HSE06+D3 predicts that WMo2Se6 (space group P-6m2) ((0001) in-plane biaxial strain of +3%) has a lattice constant a of 3.362 Å, a lattice constant c of 20.05 Å, a density of 7.189 g/cm³, a mean distance to the nearest neighbour of 2.530 Å, a shortest distance from W to its first shell of neighbours of 2.534 Å and a longest distance from W to its first shell of neighbours of 2.534 Å. DFT-r2SCAN predicts that CdAl8 (space group I4/mmm) (remark: doubtful) has a density of states within about 0.2 eV of the Fermi level of 0.308 states/eV per atom. PBEsol+DMFT gives FeCo4Ni (space group P6/mmm) (lattice fixed to that of FeCo4Pt) a largest lasting moment of a d shell in the paramagnet of 2.447 μB and a largest instantaneous moment of a d shell of 2.714 μB. SCAN predicts that SrY2Se4 (space group P2/m) has a computed smallest direct gap of 1.651 eV. DFT-r2SCAN predicts that CuAgC4N6 (space group Amm2) ((001) in-plane biaxial strain of -1%) has a lattice constant a of 31.55 Å, a lattice constant b of 3.455 Å, a lattice constant c of 6.026 Å, a density of 3.068 g/cm³, a mean distance to the nearest neighbour of 1.314 Å and a shortest distance from Ag to its first shell of neighbours of 2.043 Å. MS0 predicts that krypton (space group Fm-3m) (at 1 GPa) has a computed band gap of 8.33 eV. Experiment gives Kr (solid) at ambient pressure a band gap of 11.6 eV (ionization to conduction band bottom). DFT-HSE06 gives Li2TaO3 (space group C2/c) (remark: doubtful: it includes the strain energy of another functional's geometry) an energy relative to the C2/m order of 69.55 meV/atom. DFT-PBEsol predicts that Fe5CoPt6 (space group Immm) has a density of states within about 0.4 eV of the Fermi level of 0.807 states/eV per atom, a spin polarisation near the Fermi level of -35.39 % and a largest spin moment on one atom of 2.968 μB. PET-OMat-S+D3(BJ) (machine-learned potential) predicts that Sn4HfS4Se6 (space group P3m1) has a formation energy of -0.64 eV per atom. GFN1-xTB (tight binding) predicts that InAlPAs (space group P3m1) (uniaxially strained by +1.5% along [1-100]) has a volume of 23.7 Å³ per atom. DFT-r2SCAN gives SnGeO4 (space group Cmmm) (+1.2% biaxial strain in the (100) plane) a volume of 10.9 Å³ per atom. DFT-PBEsol gives Ga4Al4P5As3 (space group P3m1) (remark: doubtful) an electron effective mass of 0.19 electron masses.